monoclinic Au5 Cu2 (C2/c) was studied in GAM, where its density of states within about 0.4 eV of the Fermi level equals 0.296 states/eV per atom.